DFT results

| compound | space group | system | theory | remark | result | experiment |
|---|---|---|---|---|---|---|
| YAu<sub>2</sub> | I4/mmm, tetragonal | - | DFT (r2SCAN) | - | calculated band gap 0.0 eV | - |
| InTeSe | P21/c | - | a photovoltaic cell's simulation (drift-diffusion, with HSE06's gap and AMSET on r2SCAN's bands) | - | cell efficiency under the laser at 520 nm 31.7 %; fill factor under the laser at 520 nm 82 %; short-circuit current per watt under the laser at 520 nm 419 mA/W; open-circuit voltage under the laser at 520 nm 0.92 V | - |
| Na<sub>2</sub>H<sub>4</sub>Te<sub>2</sub>O<sub>7</sub> | P-1, triclinic | - | DFT (r2SCAN) | - | energy of formation -1.3 eV per atom | - |
| CsLiCd<sub>3</sub>O<sub>4</sub> | Cm, monoclinic | - | DFT (r2SCAN) | - | density 6.25 g/cm³; energy above competing phases 15 meV/atom; cohesive energy 3.23 eV/atom | - |
| C<sub>2</sub>F<sub>6</sub> (Freon 116) | C2/m, monoclinic | (010) slab | r2SCAN+D4 | - | surface energy 0.1 J/m² | - |
| V<sub>2</sub>SiO<sub>4</sub> | Fd-3m, cubic | - | DFT (HSE06) | - | band gap of the HSE06 run from which G0W0 starts 3.09 eV | - |
| CaNi3Ga2 | P63/mmc | - | DFT (r2SCAN) | - | energy of formation -0.4 eV per atom | - |
| Zr2ReIn | P4/mmm | (001) surface | DFT (r2SCAN) | - | surface energy 1.3 J/m² | - |
| BaSi<sub>4</sub>O<sub>9</sub> | P-6c2, hexagonal | - | diffusion Monte Carlo on cohesion (with LDA's fixed nodes) | - | cohesive energy by diffusion Monte Carlo 6.43 eV per atom | - |
| Tl<sub>3</sub>S<sub>2</sub> | Pm, monoclinic | (201) slab | r2SCAN+rVV10 | - | surface energy 0.3 J/m² | - |
| ScSe<sub>5</sub> | Cmcm, orthorhombic | - | DFT (r2SCAN) | - | shear modulus 8 GPa; Young's modulus 21 GPa | - |
| Ba<sub>2</sub>AgGa<sub>7</sub> | P-4m2, tetragonal | NM calculation | DFT (r2SCAN) | - | volume 23 Å³ per atom | - |
| Y<sub>3</sub>GaO | Cmcm, orthorhombic | - | DFT (r2SCAN) | - | calculated band gap 0.0 eV | - |
| Sr<sub>2</sub>O(CN<sub>2</sub>) | R-3m, rhombohedral | - | r2SCAN, harmonic | - | lowest optical phonon at Γ (negative if imaginary) by r2SCAN 75 cm⁻¹; highest phonon at Γ without the LO shift by r2SCAN 2135 cm⁻¹; lowest phonon among the waves that double the cell (negative if imaginary) by r2SCAN 18 cm⁻¹; most imaginary phonon (negative, or 0 if there is none) by r2SCAN 0 cm⁻¹; top of the phonon spectrum by r2SCAN 2219 cm⁻¹; mean phonon frequency by r2SCAN 419 cm⁻¹ | - |
| Ca<sub>3</sub>Al<sub>2</sub>O<sub>6</sub> (C3A) | I4/mmm, tetragonal | - | DFT (r2SCAN) | - | shear modulus 79 GPa; Young's modulus 202 GPa | Ca3Al2O6 (Pa-3): Young's modulus = 145 GPa |
| Bi3InS6 | R3m | - | rev-vdW-DF2 | - | volume 25 Å³ per atom | - |
| NaLiZnTe2 | P3m1 | - | r2SCAN+rVV10 | - | volume 26 Å³ per atom | - |
| Bi12ZrO20 | I23 | (111) surface | DFT (r2SCAN) | - | surface energy 0.5 J/m² | - |
| In<sub>6</sub>ReO<sub>12</sub> | R-3, rhombohedral | - | DFT (r2SCAN) | - | calculated least direct gap 0.49 eV | - |
| Cs2LiSb | Cmcm | - | hybrid DFT (HSE06) | - | calculated band gap 1.6 eV | - |
| ZrTiC | R3m, rhombohedral | - | DFT (r2SCAN) | - | bulk modulus 131 GPa | - |
| CoAs2 | P21/c | - | DFT (r2SCAN) | - | energy of formation -0.3 eV per atom | formation enthalpy = -92.1 kJ/mol |
| BaFe<sub>2</sub>O<sub>4</sub> (barium monoferrite) | Cmc2<sub>1</sub>, orthorhombic | transition: Néel | HSE06 fit to orders | - | mean-field Néel temperature by the fit to orders in HSE06 1297 K; Curie-Weiss temperature by the fit to orders in HSE06 -1310 K; magnon bandwidth by the fit to orders in HSE06 135 meV; magnon speed by the fit to orders in HSE06 37.6 km/s | - |
| Ti<sub>4</sub>Co<sub>4</sub>Ge<sub>7</sub> | I4/mmm, tetragonal | (310) slab, NM calculation | DFT (r2SCAN) | - | work function 4.4 eV | - |
| MgVO<sub>3</sub> | Cmcm, orthorhombic | - | r2SCAN+U+rVV10 | the magnetic order is undecided | largest atomic moment 0.72 μB; magnetisation 0.00 T; lead of parallel spins over the best other order 0.0 meV per magnetic atom | - |
| La<sub>3</sub>Sb<sub>2</sub>S | P-3m1, trigonal | (10-13) slab | DFT (r2SCAN) | - | work function 3.0 eV | - |
| FeAlCrO<sub>4</sub> | Imma, orthorhombic | - | DFT (r2SCAN) | - | energy of formation -2.5 eV per atom | - |
| ZrIrSi | Pnma, orthorhombic | - | DFT (r2SCAN) | - | bulk modulus 215 GPa | - |
| C15b MgCu<sub>4</sub>Sn | - | - | DFT (r2SCAN) | - | volume 14 Å³ per atom | - |
| CaLuMn<sub>4</sub>Si<sub>4</sub> | P4/mmm, tetragonal | - | DFT (r2SCAN) | - | largest atomic moment 3.25 μB; magnetisation 0.00 T; size of the spin polarisation at Fermi level 0.00 %; lead of parallel spins over the best other order -69 meV per magnetic atom | - |
| Sc3Sb2S | P-3m1 | - | DFT (r2SCAN) | - | energy of formation -1.4 eV per atom | - |
| LiRh | P-6m2, hexagonal | - | DFT (r2SCAN) | the magnetic order is undecided | largest atomic moment 0.37 μB; magnetisation 0.00 T; size of the spin polarisation at Fermi level 0.00 %; lead of parallel spins over the best other order -3 meV per magnetic atom | - |